Q: What does PBE+U give for IrSbFe₂O₆ (space group Cmc2₁, No. 36)?
A: The net magnetic moment is 0.8 μB per atom.

Task: estimate the GGA-PBE result for YFe₂BGe (space group Cmcm, No. 63).
Answer: net magnetic moment 0.4 μB per atom

Q: What does r²SCAN give for BaMnPd₂ (space group P4/mmm, No. 123)?
A: The net magnetic moment is 1.2 μB per atom.

Q: What does GGA-PBE give for Heusler Co2MnTi (space group Fm-3m)?
A: The net magnetic moment is 1.2 μB per atom.

Task: estimate the LDA result for ReSeTe (space group P-6m2).
Answer: net magnetic moment 0.0 μB per atom

Q: What does r²SCAN give for RbKV2F8 (space group Pmmn)?
A: The net magnetic moment is 0.0 μB per atom.

Task: estimate the r²SCAN result for MnZn₇Ge₄O₁₆ (space group P1̄, No. 2).
Answer: net magnetic moment 0.2 μB per atom

Q: What does PW91 give for layered lithium nickel oxide (space group R3̄m, No. 166) (+0.75% equibiaxial strain in (0001))?
A: The net magnetic moment is 0.2 μB per atom.

Q: What does r²SCAN give for CoNiSi (space group F4̄3m, No. 216)?
A: The net magnetic moment is 0.6 μB per atom.

Task: estimate the GGA-PBEsol result for V₃Se₄ (space group C2/m, No. 12) (alternating spin-up and spin-down (010) planes).
Answer: net magnetic moment 0.0 μB per atom

Q: What does GGA-PBE give for CoO (space group P63/mmc) (on the lattice of FeO)?
A: The net magnetic moment is 0.0 μB per atom.

Q: What does GGA-PBE give for FeBC (space group P6₃mc, No. 186) (+0.5% equibiaxial strain in (112̄0))?
A: The net magnetic moment is 0.9 μB per atom.

Task: estimate the r²SCAN result for Ni₂SbVO₆ (space group R3, No. 146).
Answer: net magnetic moment 0.2 μB per atom

Task: estimate the PBE+U result for V₂ReO₆ (space group P4₂/mnm, No. 136).
Answer: net magnetic moment 0.6 μB per atom

Q: What does r²SCAN give for CoNi₂Pd₂ (space group R3m, No. 160)?
A: The net magnetic moment is 0.8 μB per atom.

Q: What does GGA-PBEsol give for κ-Co3AlC (space group Pm-3m) (on the lattice of Co3ZnC)?
A: The net magnetic moment is 0.0 μB per atom.